DFT results

Task: estimate the rMS-RPBEl result for the (100) surface of TiRhCu2 (I4/mmm) (3.6 Å film).
Answer: work function 4.0 eV

Q: What does HSE give for a (10-10)-oriented slab of La<sub>2</sub>PdAl<sub>6</sub> (roughly 10 angstroms thick, using the ordered phase's crystallographic axes, outermost aluminum atoms replaced by gallium)?
A: The work function is 3.0 eV.

Task: estimate the r2SCAN+SOC result for the MgZrPdCu(110) surface (F-43m) (t<sub>film</sub> = 9.1 Å).
Answer: work function 3.7 eV

Task: estimate the optB88-vdW result for the Pd<sub>6</sub>Sb<sub>2</sub>P(10-10) surface (P-62m) (t<sub>film</sub> = 18.0 Å).
Answer: work function 4.8 eV

Q: What does GGA-PBEsol give for a (100)-oriented slab of Sc<sub>4</sub>SiPS<sub>2</sub> (approximately 10 Å thick, with Al on the outermost Sc sites)?
A: The work function is 4.7 eV.

Task: estimate the r²SCAN result for the BaPdSn(001) surface (P2<sub>1</sub>3) (t<sub>film</sub> = 10.6 Å).
Answer: work function 3.2 eV

Task: estimate the GGA-PBEsol result for the ScHf<sub>5</sub>C<sub>6</sub>(010) surface (C2/m) (t<sub>film</sub> = 9.8 Å).
Answer: work function 3.8 eV

Q: What does GGA-PBEsol give for the (10-10) surface of Mg6La2Ge3 (P-62m) (21.3 Å film)?
A: The work function is 3.8 eV.